Calculated properties

| crystal | space group | functional | volume [Å³ per atom] |
|---|---|---|---|
| TlGaSeTe | Fmmm | PET-OMat-S (machine-learned potential) | 30.3 |